| Formula | Symmetry | System | Method | Remark | Result | observed |
|---|---|---|---|---|---|---|
| Na3AlF6(10-17) | R3, no. 146 | - | r2SCAN meta-GGA | - | surface energy 0.57 J/m2 | - |
| β-HBO2 | - | - | a symmetry test for piezoelectricity | - | largest coupling of a longitudinal thickness vibration 0.0 %; largest longitudinal piezoelectric strain coefficient 0.0 pC/N; size of the longitudinal piezoelectric coefficient d along c 0.0 pC/N; largest longitudinal piezoelectric stress coefficient 0.00 C/m²; largest transverse coefficient e31,f of a clamped film 0.00 C/m²; largest longitudinal piezoelectric voltage coefficient 0.0 mV m/N | - |
| Ta8WOsSb2 | P-4m2, no. 115 | - | r2SCAN+rVV10 | - | volume 17.5 Å³/atom | - |
| Tl2TaNbO6 | Imma, no. 74 | - | an independent-particle absorption spectrum (r2SCAN, shifted to HSE06's gap) | - | calculated height of the onset of absorption above the band gap 0.98 eV; birefringence at 589 nm 0.025; refractive index at 589 nm 2.88 | - |
| BePt3S4 | P4_2/mmc, no. 131 | - | r2SCAN meta-GGA | - | formation energy -0.68 eV/atom | - |
| LiCu2VS4 | P-42m, no. 111 | - | HSE06 hybrid DFT | - | calculated band gap 1.96 eV | - |
| ZnIn2HfN4 | Pmn2_1, no. 31 | - | DD-RSH-CAM with spin-orbit coupling | - | calculated excess of the least direct gap over the band gap by DD-RSH-CAM 0.39 eV | - |
| Be3Hf2O7 | P-42_1m, no. 113 | - | harmonic phonons in HSE06 (as a correction to r2SCAN's) | - | lowest optical phonon at Γ (negative if imaginary) by HSE06 65 cm⁻¹; highest phonon at Γ without the LO shift by HSE06 1003 cm⁻¹; lowest phonon among the waves that double the cell (negative if imaginary) by HSE06 -34 cm⁻¹; most imaginary phonon (negative, or 0 if there is none) by HSE06 -34 cm⁻¹; highest phonon by HSE06 1098 cm⁻¹ | - |
| Na3AgAu2Se3 | Pnma, no. 62 | - | r2SCANh | - | static dielectric constant 8.8 | - |
| chalcopyrite BeSiN2 | I-42d | temperature: 300, grain: 20, mass of: Be, mass: 28.1 | Boltzmann equation in r2SCAN, with Be's mass set to 28.1 | - | share of the lattice thermal conductivity that is tunnelling between modes at 300 K by the Boltzmann equation in r2SCAN, with one element's mass changed 0.43 %; share of the heat-carrying phonons' scattering that is by four-phonon collisions at 300 K by the Boltzmann equation in r2SCAN, with one element's mass changed 2.1 %; free path beyond which half of the heat is carried at 300 K by the Boltzmann equation in r2SCAN, with one element's mass changed 147.1 nm; lattice thermal conductivity along a at 300 K by the Boltzmann equation in r2SCAN, with one element's mass changed 93.92 W/(m K); lattice thermal conductivity along b at 300 K by the Boltzmann equation in r2SCAN, with one element's mass changed 93.92 W/(m K); lattice thermal conductivity along c at 300 K by the Boltzmann equation in r2SCAN, with one element's mass changed 111.75 W/(m K) | - |
| CaHf2O2N2 | R-3m | - | rev-vdW-DF2 | - | volume 14.3 Å³/atom | - |
| Cs2MgGeTe4(013) | Fddd, no. 70 | - | r2SCAN+rVV10 | - | surface energy 0.23 J/m2 | - |
| Bi3SbS6 | P2_1, no. 4 | - | r2SCAN+rVV10 | - | density 6.11 g/cm³; energy above competing phases 75 meV/atom; cohesive energy 3.23 eV/atom | - |
| GdB3O6 | Cc, no. 9 | - | r2SCAN, with HSE06's ε∞ | - | highest vibration at Γ, with the longitudinal shift 1527 cm⁻¹ | - |
| Nd4Zn12PbSnGe4 | Pmm2 | - | r2SCAN meta-GGA | - | volume 19.6 Å³/atom | - |
| Ca2H2Te | I4/mmm, no. 139 | - | r2SCAN meta-GGA | - | net magnetic moment 0.00 μB/atom | - |
| ReO3 | P6/mmm, no. 191 | - | r2SCAN meta-GGA | - | density 6.74 g/cm³; energy above competing phases 69 meV/atom; cohesive energy 5.65 eV/atom; states at Fermi level 0.47 per eV per atom | ReO3 (Pm-3m): density 7.43 g/cm³ |
| Ir2Cu3(01-15) | R-3m, no. 166 | - | DFT (PBEsol) | - | work function 5.28 eV | - |
| CoAlSi | Pnma, no. 62 | - | r2SCAN meta-GGA | the magnetic order is undecided | largest atomic moment 0.55 μB; magnetisation 0.15 T; size of the spin polarisation at Fermi level 35 %; lead of parallel spins over the best other order 1 meV per magnetic atom | - |
| orthorhombic PdSe2 | - | - | r2SCAN+rVV10 | - | density 6.67 g/cm³; energy above competing phases 8 meV/atom; cohesive energy 3.58 eV/atom; states at Fermi level 0.04 per eV per atom | density 6.77 g/cm³ (distorted pyrite-type orthorhombic) |
| YCdSbTe | P3m1, no. 156 | temperature: 900, bands: hse06, carriers: holes, doping: 19 | strained cells' stresses (r2SCAN) | - | longitudinal modulus, as AMSET was given it 75 GPa | - |
| monoclinic Dy2O3 | - | - | HSE06 hybrid DFT | 4f levels left out | calculated band gap 5.58 eV | Dy2O3 (Ia-3): band gap 5.0 eV |
| monoclinic AlNbO4 | - | - | r2SCAN meta-GGA | - | density 4.33 g/cm³; energy above competing phases -27 meV/atom; cohesive energy 6.64 eV/atom | - |
| MgZnO2(010) | Pmc2_1, no. 26 | - | r2SCAN meta-GGA | - | ionization energy 6.51 eV | - |